First-principles data

| Crystal | Space group | Case | Functional | Remark | Result |
|---|---|---|---|---|---|
| La4AsTe3(10-10) | R-3m | t_film = 6.4 Å | HSE06 hybrid DFT | - | density of states within about 0.2 eV of the Fermi level 0.515 states/eV per atom |
| Ta4W3Mo4 | C2/m | - | EAM (force field) | - | shear modulus (Hill average) 107.9 GPa; Young's modulus (Hill average) 282.4 GPa; Poisson's ratio (Hill average) 0.309; longitudinal speed of sound in a polycrystal 5.072 km/s; transverse speed of sound in a polycrystal 2.665 km/s; elastic Debye temperature 348.6 K |
| Ba3SrCa4Sn4 | Pm | - | HSE06 hybrid DFT | - | mean distance from Ba to its 16 nearest neighbours 4.093 Å; mean distance from Sr to its 16 nearest neighbours 4.069 Å |
| SrAg5In | I-4m2 | (100) surface, 3.6 Å film | BEEF-vdW | doubtful: it includes the strain energy of another functional's geometry | surface energy 0.7 J/m² |
| rock-salt gallium telluride | Fm-3m | Br replacing Te, 1 out of 27 | N12 | - | substitution energy -0.2 eV |
| Hf5Sn4 | P63/mcm | Sb substituting for Sn (8-fold site), 1 in 16 | r²SCAN+rVV10 | - | substitution energy -0.4 eV |
| Ca6AgGa5(100) | Cmmm | t_film = 7.7 Å | DFT-LDA | doubtful: the cells may differ in a second way, such as a distortion that only some of them made, so their differences needn't come from the stated change | work function 3.5 eV |
| BaLaFeO4(100) | I4mm | t_film = 7.5 Å | HSE06 hybrid DFT | doubtful: it includes the strain energy of another functional's geometry | surface energy 0.8 J/m² |
| Ta3Au | P4/mmm | (110) surface, 7.1 Å film | mBEEF | - | surface energy 2.2 J/m² |
| ZrVS2Se2 | P2/m | - | PBEsol+DMFT | - | computed band gap 0.0 eV |
| cinnabar-type CdTe | P3121 | Ni substituting for Cd, 1 in 12 | r2SCAN meta-GGA | - | lattice constant a 4.527 Å; lattice constant c 10.38 Å; mean distance from the doped site to its 4 nearest neighbours 2.655 Å; change in volume per atom -2.591 % |
| copper indium sulfide(100) | Pnma | t_film = 12.8 Å | HSE06 hybrid DFT | - | surface energy 0.2 J/m² |
| platinum diselenide | Pa-3 | - | r2SCAN meta-GGA | - | density of states within about 0.4 eV of the Fermi level 0.608 states/eV per atom; shear modulus (Hill average) 39.45 GPa; Young's modulus (Hill average) 107.0 GPa; elastic constant C11 176.4 GPa; elastic constant C12 96.98 GPa; elastic constant C44 39.26 GPa |
| CaTlI3 | P21/m | freestanding sheet, number of layers: 3 | r²SCAN+rVV10 | - | mean distance to the nearest neighbour 3.156 Å; height between the outermost atoms 18.36 Å; mean spacing of the layers 7.074 Å |
| PtPd4Bi(100) | C2/m | t_film = 9.3 Å | HSE06 hybrid DFT | - | density of states within about 0.2 eV of the Fermi level 0.431 states/eV per atom |
| BaAg2Sn2 | I4/mmm | (100) surface, 9.6 Å film | r²SCAN+SOC | - | surface energy 0.7 J/m² |